crystal	space group	functional	mass density [g/cm3]
Ni6GeO8	Fm-3m, No. 225	r²SCAN+U	6.31